We ran r2SCAN+rVV10 on a shorted capacitor of wurtzite Al0.67Sc0.33N (0001) on Mo(110) and under Ru(0001) (8 cation planes thick, ordered alloy with zigzag chains of the rarer cation, bcc Mo and hcp Ru strained to fit the film, abrupt single-domain model, polarized toward the top interface) (remark: the same calculation in HSE06 missed its lab check) and found that its electron barrier (interface that the polarization points away from) is 1.07 eV, its electron barrier (interface that the polarization points toward) is 1.60 eV, its hole barrier (interface that the polarization points away from) is 2.28 eV and its hole barrier (interface that the polarization points toward) is 1.75 eV. We ran LDA on r2SCAN+rVV10 geometries on a short-circuited W(110)/wurtzite ZnO(0001)/W(110) capacitor (single domain, 8 cation planes thick, bcc W strained to the film's lattice) (remark: the same calculation in HSE06 missed its lab check; an interface reacted; sensitive to the k-mesh; a band edge is near the Fermi level in r2SCAN+rVV10, so carriers may spill into the film) and found that its electron barrier (interface that the polarization points away from) is -0.91 eV, its electron barrier (interface that the polarization points toward) is -0.76 eV, its hole barrier (interface that the polarization points away from) is 1.66 eV and its hole barrier (interface that the polarization points toward) is 1.51 eV.